With r²SCAN+rVV10, we obtain for a Cl atom (bonded to Ta, and to 2 W of the surface; one of 2 alike) of intact adsorbed TaCl5 on adsorbate-free W(110) (coverage 0.88 per nm²) (remark: partly dissociated, with a bond stretched by over 18%; at best metastable, as a reacted form is lower) a bond length Cl-Ta of 2.81 Å, a shortest bond length Cl-W (to the surface) of 2.52 Å, a longest bond length Cl-W (to the surface) of 2.57 Å and a height above the adsorbate-free surface's top heavy atom of 2.2 Å.